crystal	symmetry	system	functional	remark	result
Y₂MnCrO₆	P2₁/c, #14	-	r2SCAN+U	has imaginary modes	most negative vibrational frequency of the lattice -36 1/cm; maximum phonon frequency 706 1/cm; highest longitudinal-optic mode frequency at the Brillouin zone centre 695 1/cm
Ca₂ZnBi₂	Cmc2₁, #36	-	r2SCAN and r2SCAN+rVV10	-	largest ωLO among the polar modes 235 1/cm
ScIrSi	Pnma, #62	free holes	HSE06 + spin-orbit coupling	-	Seebeck coefficient at 600 K and a carrier concentration of 1e+18 cm⁻³ 9 μV/K; Seebeck coefficient at 600 K and a carrier concentration of 1e+19 cm⁻³ 10 μV/K; Seebeck coefficient at 600 K and a carrier concentration of 1e+20 cm⁻³ 17 μV/K; Seebeck coefficient at 600 K and a carrier concentration of 1e+21 cm⁻³ 44 μV/K
CaLaCrSnO6	Pc	-	r2SCAN+U and HSE06	signs depend on the cell's orientation	piezo constant e31 0.05 C m⁻²; piezo constant e32 0.01 C m⁻²; piezo constant e33 0.02 C m⁻²; piezo constant e35 0.11 C m⁻²
Zr2RuPtSb2	I-42d	at 600 K	r2SCAN	-	κL along a in a single 100 nm grain 4.0 W m-1 K-1; grain-interior phonon thermal conductivity parallel to b at 100 nm grain size 4.0 W m-1 K-1; κL along c in a single 100 nm grain 3.6 W m-1 K-1
IrSi₃As₂	P1, #1	300 K	r2SCAN	-	κL along a 17 W m-1 K-1; b-axis lattice thermal conductivity 20 W m-1 K-1; κL along c 15 W m-1 K-1
GeSb2Te4	R3m	holes	HSE06 + spin-orbit coupling	-	largest ratio of power factor to scattering time at room temperature 3.6 ×10¹⁰ W/(m K² s); largest ratio of power factor to scattering time at 600 K 8.5 ×10¹⁰ W/(m K² s); largest ratio of power factor to scattering time at 900 K 13 ×10¹⁰ W/(m K² s)
Ti₃SnC₂ MAX phase	-	-	r2SCAN	-	Tc (μ* = 0.10) 0.00 K; Tc (μ* = 0.16) 0.00 K
MnTiTeO6	P-31c	-	r2SCAN+U and HSE06	-	high-frequency dielectric constant ε∞ 4.26; ionic contribution to the dielectric constant 12.5; n 2.06; linear birefringence 0.281; sub-bandgap reflectance 0.120; αe 13.1 Å³ per formula unit
BaZn₂Si₂	I4/mmm, #139	-	r2SCAN	-	directionally averaged linear thermal expansion coefficient αL at 100 K 10.4 ×10⁻⁶ K⁻¹; directionally averaged linear thermal expansion coefficient αL at 200 K 14.3 ×10⁻⁶ K⁻¹; directionally averaged linear thermal expansion coefficient αL at room temperature 15.4 ×10⁻⁶ K⁻¹; directionally averaged linear thermal expansion coefficient αL at 400 K 15.8 ×10⁻⁶ K⁻¹; directionally averaged linear thermal expansion coefficient αL at 500 K 16.1 ×10⁻⁶ K⁻¹; directionally averaged linear thermal expansion coefficient αL at 700 K 16.3 ×10⁻⁶ K⁻¹
InTeBr	P2₁/c, #14	free holes	HSE06 + spin-orbit coupling	-	Seebeck coefficient at 600 K and a carrier concentration of 1e+18 cm⁻³ 562 μV/K; Seebeck coefficient at 600 K and a carrier concentration of 1e+19 cm⁻³ 366 μV/K; Seebeck coefficient at 600 K and a carrier concentration of 1e+20 cm⁻³ 186 μV/K; Seebeck coefficient at 600 K and a carrier concentration of 1e+21 cm⁻³ 71 μV/K
RbBa₂BiO₅	Immm, #71	300 K	r2SCAN	-	ω at 50% κph accumulation 53 1/cm; ω at 90% κph accumulation 324 1/cm